Calculated properties

## CuF$_3$ (space group R$\bar{3}$c, #167), Au$_\text{Cu}$ center, 1-in-8 replacement
LAK results
remark: doubtful: it includes the strain energy of another functional's geometry
substitution energy: 1.58 eV

## AuAl (space group P$\bar{3}$1m, #162), Cd$_\text{Al}$ center, 1-in-18 replacement
MACE-MPA-0 (machine-learned potential) results
substitution energy: 0.52 eV

## Pd$_5$SnGe (space group P4/mmm, #123), Cd$_\text{Sn}$ center, 1-in-4 replacement
optPBE-vdW results
remark: doubtful: it includes the strain energy of another functional's geometry
substitution energy: 0.59 eV

## ordered Mg$_{2.5}$Zn$_{0.5}$Ag (space group Pbam, #55), Ni$_\text{Zn}$ center, 1-in-4 replacement
DFT-r2SCAN results
substitution energy: 0.02 eV

## Cr$_5$B$_2$P (space group Fmmm, #69), Sb$_\text{Cr}$ center (9-fold site), 1-in-20 replacement
DFT-HSE06 results
remark: doubtful: it includes the strain energy of another functional's geometry
substitution energy: 4.25 eV

## Y$_2$HfN$_3$ (space group I4/mmm, #139), Bi$_\text{Y}$ center, 1-in-10 replacement
r2SCAN-L results
remark: doubtful: it includes the strain energy of another functional's geometry
substitution energy: 6.06 eV

## MgHf$_2$C (space group R3m, #160), B$_\text{C}$ center, 1-in-7 replacement
r2SCAN+SOC results
remark: doubtful: it includes the strain energy of another functional's geometry
substitution energy: 1.20 eV

## m-ZrO$_2$, Pt$_\text{Zr}$ center, 1-in-8 replacement
DFT-HSE06 results
substitution energy: 10.36 eV

## La$_3$NiSn (space group P6$_3$/mmc, #194), Pb$_\text{Sn}$ center, 1-in-6 replacement
DFT-r2SCAN results
substitution energy: 0.13 eV

## InGa$_3$Al$_4$As$_8$ (space group Cm, #8), Se$_\text{As}$ center (site 5 of 8), 1-in-24 replacement
DFT-r2SCAN results
remark: doubtful
substitution energy: 0.67 eV

## β-Al2TiO5 (space group Cmcm), P substituting for Al, 1 in 12
r2SCAN+rVV10 results
remark: doubtful: the cell isn't fully relaxed
substitution energy: 5.90 eV

## Nb$_2$Cr$_3$Fe (space group R$\bar{3}$m, #166), Sc$_\text{Nb}$ center, 1-in-8 replacement
MACE-MPA-0 (machine-learned potential) results
substitution energy: 0.12 eV

## stibnite (Sb$_2$S$_3$), Se$_\text{S}$ center (2-fold site), 1-in-24 replacement
r2SCAN+rVV10 results
remark: doubtful: it includes the strain energy of another functional's geometry
substitution energy: 0.19 eV

## Ga$_2$Al$_4$N$_3$P$_3$ (space group Cm, #8), Cd$_\text{Ga}$ center (4-fold site), 1-in-4 replacement
DFT-PBEsol results
remark: doubtful
substitution energy: 1.49 eV

## LaNiGe3 (space group I4mm), Al substituting for Ge (5-fold site), 1 in 15
DFT-HSE06 results
substitution energy: -0.06 eV

## stannite Cu$_2$HgSiTe$_4$, Bi$_\text{Hg}$ center, 1-in-5 replacement
PET-OMat-S (machine-learned potential) results
substitution energy: 0.87 eV